Calculated properties

According to DFT-PBEsol, Mn_6 on unpassivated Si(100) p(2×2) (buckled-dimer reconstruction) (prior to any reaction with the substrate) (remark: the same calculation in r2SCAN+rVV10 missed its lab check; an atom lies within the surface; the program warned about an electronic state; the flat form isn't level) has an E_upright/heaped − E_flat of 1.00 eV. According to DFT-PBEsol, a 4-atom Sb cluster on bare β-Si3N4(0001) (prior to any reaction with the substrate) (remark: the same calculation in r2SCAN+rVV10 missed its lab check; the surface is metastable, as it has a lower form; the flat form isn't level) has an E_upright/heaped − E_flat of -1.75 eV. At the DFT-PBEsol level, Ta5/Rh(111) (prior to any reaction with the substrate) (remark: the same calculation in r2SCAN+rVV10 missed its lab check) shows an E_upright/heaped − E_flat of 0.98 eV.